According to DFT-LDA, PbBrI [R-3m, no. 166] (-2% biaxial strain in the (0001) plane) has a lowest optical-branch frequency at the BZ center (negative for an imaginary mode) of 17.58 cm⁻¹.

At the DFT-LDA level, the Mg-Cu-Pb compound Mg₃Cu₂Pb [P4/mmm, no. 123] shows a lowest optical-branch frequency at the BZ center (negative for an imaginary mode) of 43.56 cm⁻¹.